First-principles data

We ran r²SCAN+rVV10 on Sb6 Se1 Te8 [C2/m] (remark: doubtful: the gap is so narrow that the bands may be inverted) and found that its hole mass (harmonic mean over directions) is 0.080 m_e.

We ran MGGAC on TlSe-type KInS2 [I4/mcm] and found that its hole mass (harmonic mean over directions) is 1.081 m_e.

We ran PBEsol on Mg4 S4 Te1 Zn1 [Cm] and found that its hole mass (harmonic mean over directions) is 0.309 m_e.

When CaF2 [Fm-3m] is calculated with PBEsol, the hole mass (harmonic mean over directions) is 1.906 m_e, the shear modulus (Hill average) is 42.11 GPa, the Young's modulus (Hill average) is 108.8 GPa, the elastic constant C11 is 166.7 GPa, the elastic constant C12 is 47.52 GPa and the elastic constant C44 is 33.28 GPa. Experimentally, it has a shear modulus of 42.5 GPa (fluorite), a Young's modulus of 96 GPa, a C11 of 165 GPa (single crystal, 220 K), a C12 of 44.8 GPa (single crystal) and a C44 of 33.9 GPa (293 K).